First-principles data

amorphous Al2O3 with 7.2 OH per nm², reaction O-H* + MoOF4 → O-MoOF3* + HF at a full inhibitor layer of aniline (bound by aniline + OH* → C6H6N* + H2O; 4.5 per nm²), 1.11 nm² cell | r2SCAN+rVV10 (remark: not checked against measurements; from a constrained structure, not a true saddle; one patch of a glass that a learned potential made; the slab has a lower form; the true top may be higher) | transition-state energy (relative to the separated reactants): 1.21 eV | activation barrier (from the adsorbed state): 1.68 eV | shift of the transition-state energy by the inhibitor (inhibited less uninhibited surface, each at its best site): 2.54 eV
bare Ru(0001), reaction Hf(NEtMe)4 → C12H31HfN4* + H* (by C-H scission; Hf(NEtMe)4 = tetrakis(ethylmethylamido)hafnium) at a full inhibitor layer of butanal (bound by butanal → C4H7O* + ½ H2; 3.8 per nm²), 1.57 nm² cell | optB88-vdW//r2SCAN+rVV10 (remark: not checked against measurements; an unconfirmed saddle; the inhibitors move aside, over an unknown barrier) | transition-state energy (relative to the separated reactants): 0.35 eV | activation barrier (from the adsorbed state): 1.40 eV | shift of the transition-state energy by the inhibitor (inhibited less uninhibited surface, each at its best site): 2.98 eV
non-crystalline Si3N4 with 4.3 surface NH2 and 4.3 surface NH per square nanometer, reaction N-H* + MoCl5 → N-MoCl4* + HCl at a full inhibitor layer of benzoic acid (bound by PhCOOH + NH2* → C7H5O2* + NH3; 4.3 per nm²), less one molecule per cell,, 1.16 nm² supercell | r2SCAN+rVV10 (remark: not checked against measurements; its edge-sharing tetrahedra may be unusually reactive; one patch of a glass that a learned potential made; the slab has a lower form) | transition-state energy (relative to the separated reactants): 1.32 eV | activation barrier (from the adsorbed state): 2.00 eV | shift of the transition-state energy by the inhibitor (inhibited less uninhibited surface, each at its best site): 2.31 eV | reaction energy (from the separated reactants to the adsorbed products): 0.88 eV | reaction energy (from the separated reactants to the separated products): 0.07 eV
non-crystalline SiO2, reaction Si-O + HBr → Si-Br + H-O of one molecule with one Si-O bond, for one representative 1.61 Å Si–O bond, attacked Si coordinated by 4 O, leaving O by 2 Si, Si–O–Si angle 158° | rev-vdW-DF2 on r2SCAN+rVV10 geometries (remark: barely checked against measurements; a learned potential made the glass; probably about 0.2 eV too low, to judge by coupled cluster on molecules) | transition-state energy (relative to the free gas and the empty glass): 1.57 eV | activation barrier (from the molecule's lowest state beside the bond): 1.81 eV
bare Mo(110), reaction MoO2(acac)2 → C10H13MoO6* + H* (by C-H scission; MoO2(acac)2 = bis(acetylacetonato)dioxomolybdenum), 1.54 nm² cell | RPBE//r2SCAN+rVV10 (remark: r2SCAN+rVV10 missed its lab check on barriers; other bonds change too) | transition-state energy (relative to the separated reactants): -2.54 eV | largest barrier from a minimum on the path itself: 0.22 eV
OH-terminated amorphous HfO2 (6.7 OH nm⁻²), reaction [C4H9S]* + Hf(MeCp)2Me2 → Me* + [C4H9S]Hf(MeCp)2Me (Hf(MeCp)2Me2 = dimethylbis(methylcyclopentadienyl)hafnium) at a full inhibitor layer of butanethiol (bound by BuSH + OH* → C4H9S* + H2O; 3.3 per nm²), less one molecule per cell,, 1.19 nm² supercell | ωB97M-V//r2SCAN+rVV10 (remark: not checked against measurements; one patch of a glass that a learned potential made) | transition-state energy (relative to the separated reactants): 0.17 eV | activation barrier (from the adsorbed state): 1.18 eV | reaction energy (from the separated reactants to the adsorbed products): 0.12 eV | reaction energy (from the separated reactants to the separated products): 1.65 eV
bare W(110), reaction MoOCl4 → MoOCl3* + Cl* at a full inhibitor layer of 3-hexyne (bound by hexyne → C6H9* + ½ H2; 3.4 per nm²), less one molecule per cell,, 1.48 nm² cell | r2SCAN+rVV10 (remark: not checked against measurements; from a constrained structure, not a true saddle) | transition-state energy (relative to the separated reactants): -5.58 eV
OH/H-terminated Si(100)-(2×1) (one of each per dimer, all OH on the same side of the dimer row), reaction O-H* + MoO2Cl2 → O-MoO2Cl* + HCl at a full inhibitor layer of (dimethylamino)trimethylsilane (bound by SiMe3(NMe2) + H* → SiC3H9* + C2H7N; 3.4 per nm²), less one molecule per cell,, 1.18 nm² supercell | r2SCAN+rVV10 (remark: not checked against measurements; an unconfirmed saddle) | transition-state energy (relative to the separated reactants): 0.07 eV | activation barrier (from the adsorbed state): 0.89 eV | shift of the transition-state energy by the inhibitor (inhibited less uninhibited surface, each at its best site): 0.31 eV